Calculated properties

| compound | system | functional | remark | adsorption energy (negative if bound) [eV] | change in adsorption energy from the clean surface (positive if weaker) [eV] |
|---|---|---|---|---|---|
| atomic Cl adsorbed on Al/Co-terminated CoAl(110) precovered with 14.3 Al per nm² | 0.91 nm² cell | rev-vdW-DF2 | this method missed its lab check on clean surfaces | -4.22 | -0.40 |